{"compound": "Sr2TaNbO7", "space_group": "Cm", "system": "-3% biaxial strain in the (001) plane", "method": "r2SCAN meta-GGA", "static ε_r": 9.3}
{"compound": "LiMgH3", "space_group": "R3c", "system": "+2.25% shear strain between [11-20] and [1-100]", "method": "r²SCAN+D3(BJ)", "static ε_r": 9.7}
{"compound": "Li2Cs3I5", "space_group": "Imm2, #44", "method": "r2SCAN meta-GGA", "static ε_r": 7.1}
{"compound": "RhLiRb2Br6", "space_group": "P-3m1, #164", "system": "+2% uniaxial strain along [11-20]", "method": "DFT (PBEsol)", "static ε_r": 8.7}
{"compound": "Zn2NaCsP2", "space_group": "P4mm, #99", "method": "DFT (PBEsol)", "remark": "doubtful", "static ε_r": 16.1}
{"compound": "CaAuF5", "space_group": "P-1", "method": "DFT (PBEsol)", "static ε_r": 6.1}
{"compound": "BiBa2K2Sb", "space_group": "P-4m2, #115", "system": "-2.25% biaxial strain in the (100) plane", "method": "r²SCAN+D3(BJ)-ATM", "static ε_r": 8.8}
{"compound": "GaCsTe2", "space_group": "C2/c, #15", "method": "r2SCAN meta-GGA", "static ε_r": 9.3}